First-principles data

We ran HISS + one-dimensional multiphonon theory with HSE06 coupling on interstitial F in monoclinic HfO2 (space group P21/c) (net spin 2 μB at charge +1 and 1 μB at charge 0, in a metastable form at charge +1) (remark: the same atoms are lower as another defect; the host also self-traps holes; from an extrapolated curve; near or past the s-wave limit, so it only shows fast capture; such values missed their lab check badly, and real capture can be far faster) and found that its direct non-radiative multiphonon capture cross-section for holes at 300 K, defect initially in charge state 0 is 2.3e-14 cm².